DFT results

Within r2SCAN meta-GGA, a Ga atom (bonded to 5 O; 3.71 Å from the defect) at an O vacancy holding one H (charge -1; as H on metal; the missing O was bonded to 3 In and 1 Zn; nearest metals Zn at 1.6 Å, In at 2.0 Å, In at 2.3 Å, In at 2.5 Å and Ga at 3.6 Å) in amorphous InGaZnO4 (a-InGaZnO4) (remark: such values missed their lab check; a learned potential made the glass; metals trap two of the electrons, and in HSE06 such forms are almost never as stable as charge +1) is found to have a ⁷¹Ga NMR quadrupolar coupling parameter C_Q of -12.0 MHz and an electric field gradient asymmetry parameter of 0.74.